Simulation summary

Q: What does PBE+D3(BJ) give for BiSbSeTe2 [R3m, no. 160]?
A: The a-axis lattice constant is 4.244 Å and the lattice constant c is 29.51 Å.

Q: What does DFT (r2SCAN) give for Ga on a lattice site (site 2 of 4) in elemental silicon [C2/m, no. 12] (3.12% Ga-doped)?
A: The a-axis lattice constant is 13.91 Å, the lattice constant b is 3.836 Å, the lattice constant c is 6.335 Å, the average bond length at the dopant site (4 nearest neighbors) is 2.423 Å and the volume change per atom is 0.402 %.

Q: What does r2SCAN+D3(BJ) give for Sb substituting for Te (site 1 of 4) in MoTe4Br [P-1] (1 in 16)?
A: The a-axis lattice constant is 6.893 Å, the lattice constant b is 7.744 Å, the lattice constant c is 7.904 Å, the average bond length at the dopant site (4 nearest neighbors) is 2.831 Å and the volume change per atom is -0.914 %.

Q: What does DFT-PBEsol give for hexagonal diamond Sn [P63/mmc]?
A: The a-axis lattice constant is 4.600 Å, the lattice constant c is 7.555 Å, the ρ is 5.695 g/cm^3, the average nearest-neighbour interatomic distance is 2.819 Å and the d_min (non-H atoms only) is 2.819 Å.
Experimentally, Sn (A5, I41/amd) has a density of 7.3 g/cm³ (298 K).